We ran vdW-DF2 on a freestanding sheet of AlFeP2S6 (remark: doubtful: the cell and its end members may not have kept one structure) and found that its alloy formation energy referenced to the corresponding FePS3 and AlPS3 sheets is -23.34 meV atom⁻¹.